formula, symmetry, case, functional, result
V4O5, P4_1, -, r²SCAN+U, density 4.99 g/cm³; energy above competing phases 31 meV/atom
YZr2Se, P4/nmm, -, DFT (r2SCAN), density 6.00 g/cm³; energy above competing phases 106 meV/atom; cohesive energy 5.41 eV/atom; states at Fermi level 0.82 per eV per atom
MnTh2N4, I4/mmm, -, DFT (PBEsol), density 10.89 g/cm³; energy above competing phases -37 meV/atom; states at Fermi level 0.08 per eV per atom
HfAsN3, Pmn21, -, DFT (r2SCAN), density 7.29 g/cm³; cohesive energy 5.21 eV/atom; states at Fermi level 0.089 per eV per atom
HfSi6, Cmcm, -, DFT (r2SCAN), density 4.40 g/cm³; energy above competing phases 64 meV/atom; cohesive energy 5.09 eV/atom; states at Fermi level 0.12 per eV per atom
ZnRh2SnO6, Pca21, -, r²SCAN+rVV10, density 7.61 g/cm³; energy above competing phases 44 meV/atom; cohesive energy 4.76 eV/atom
AgSbTeSe, P3m1, -, r²SCAN+rVV10, density 6.38 g/cm³; cohesive energy 2.91 eV/atom
NbSbSe4, P3, -, r²SCAN+rVV10, density 5.70 g/cm³; energy above competing phases 42 meV/atom; cohesive energy 3.99 eV/atom; states at Fermi level 0.24 per eV per atom
CuIn2WO4, P4/nmm, -, DFT (r2SCAN), density 6.13 g/cm³; energy above competing phases 299 meV/atom; cohesive energy 4.78 eV/atom; states at Fermi level 0.15 per eV per atom
Fe2GaVO6, R3, -, r²SCAN+U, density 5.41 g/cm³; energy above competing phases 29 meV/atom
Cr2Te2S, Pbcn, -, r²SCAN+rVV10, density 6.01 g/cm³; energy above competing phases 59 meV/atom; cohesive energy 3.71 eV/atom; states at Fermi level 0.05 per eV per atom
Ag15Ga10P13, P3, spin polarization neglected, r²SCAN+rVV10, density 6.30 g/cm³; cohesive energy 3.49 eV/atom; states at Fermi level 0.137 per eV per atom
PdGa2O5, Pnnm, -, DFT (r2SCAN), density 5.30 g/cm³; energy above competing phases 77 meV/atom; cohesive energy 4.39 eV/atom
MgFe2ScN3, Cm, -, DFT (r2SCAN), density 4.71 g/cm³; cohesive energy 4.93 eV/atom
CuNbO2(CO3), Pccn, -, DFT (r2SCAN), density 4.41 g/cm³; energy above competing phases 46 meV/atom; cohesive energy 5.85 eV/atom
ZrFe5Ge, P4/nmm, -, DFT (r2SCAN), density 7.58 g/cm³; energy above competing phases 30 meV/atom; cohesive energy 4.93 eV/atom; states at Fermi level 0.61 per eV per atom
Pt2Se, Pm-3n, -, r²SCAN+rVV10, density 13.03 g/cm³; energy above competing phases 338 meV/atom; cohesive energy 4.92 eV/atom; states at Fermi level 0.56 per eV per atom
GeIrO3, Pmn2_1, -, DFT (r2SCAN), density 9.88 g/cm³; energy above competing phases 259 meV/atom; cohesive energy 5.02 eV/atom; states at Fermi level 0.35 per eV per atom
Mg4Si, P4/nmm, -, DFT (r2SCAN), density 1.90 g/cm³; energy above competing phases 16 meV/atom; cohesive energy 2.41 eV/atom; states at Fermi level 0.19 per eV per atom
Zr3V2CrAs3, I4/mmm, -, DFT (PBEsol), density 7.48 g/cm³; energy above competing phases 44 meV/atom; states at Fermi level 0.72 per eV per atom
Pt3Se2, P-3m1, -, r²SCAN+rVV10, density 12.33 g/cm³; cohesive energy 4.87 eV/atom; states at Fermi level 0.56 per eV per atom
Rh2FeGa, Cmcm, -, DFT (r2SCAN), density 10.24 g/cm³; cohesive energy 5.10 eV/atom; states at Fermi level 0.386 per eV per atom
ScTiRuO6, Pmn2_1, -, r²SCAN+U, density 4.79 g/cm³; energy above competing phases 56 meV/atom
Pd3C2, P-31m, -, DFT (r2SCAN), density 8.60 g/cm³; energy above competing phases 184 meV/atom; cohesive energy 5.32 eV/atom; states at Fermi level 0.82 per eV per atom